Simulation summary

According to r2SCAN+rVV10, PtSc6Cl10 [P-1, no. 2] has a density of 3.43 g/cm³, an energy above competing phases of 1 meV/atom and a cohesive energy of 4.78 eV/atom.
According to r2SCAN+U, RhTiCl6 [C2, no. 5] has a density of 3.14 g/cm³ and an energy above competing phases of 8 meV/atom.
At the DFT-r2SCAN level, YIn7Ge7O24(CO4) [P1, no. 1] shows a density of 5.54 g/cm³, an energy above competing phases of 60 meV/atom and a cohesive energy of 4.93 eV/atom.
According to r2SCAN+rVV10, PbP3 [R-3m, no. 166] has a density of 5.40 g/cm³, an energy above competing phases of 44 meV/atom, a cohesive energy of 3.43 eV/atom and a states at Fermi level of 0.25 per eV per atom.
At the r2SCAN+rVV10 level, Ag2HgSnTe4 [I-42m, no. 121] shows a density of 6.51 g/cm³, an energy above competing phases of 20 meV/atom and a cohesive energy of 2.71 eV/atom.
At the r2SCAN+rVV10 level, Ba2Nd2Mg2H [I-4, no. 82] shows a density of 4.30 g/cm³, an energy above competing phases of 75 meV/atom and a states at Fermi level of 0.85 per eV per atom.
At the DFT-r2SCAN level, Sc2CoGa [Fm-3m, no. 225] (NSP calculation) shows a density of 5.41 g/cm³, a cohesive energy of 4.30 eV/atom and a states at Fermi level of 0.611 per eV per atom.
According to r2SCAN+U, Ba7BiCu4Ir4O24 [P42, no. 77] has a density of 8.00 g/cm³ and an energy above competing phases of 21 meV/atom.
According to r2SCAN+rVV10, BiV3O9 [C2221] has a density of 4.33 g/cm³, an energy above competing phases of 69 meV/atom and a cohesive energy of 5.59 eV/atom.
At the DFT-r2SCAN level, Nd12ScMg45 [R3m] shows a density of 3.18 g/cm³, an energy above competing phases of 31 meV/atom and a states at Fermi level of 0.73 per eV per atom.
According to r2SCAN+rVV10, Lu3AsS3 [Pm-3m] has a density of 7.21 g/cm³, an energy above competing phases of 127 meV/atom and a cohesive energy of 5.75 eV/atom.
At the DFT-r2SCAN level, Mn3Ge2O10 [C2/m, no. 12] shows a density of 4.25 g/cm³ and a cohesive energy of 4.94 eV/atom.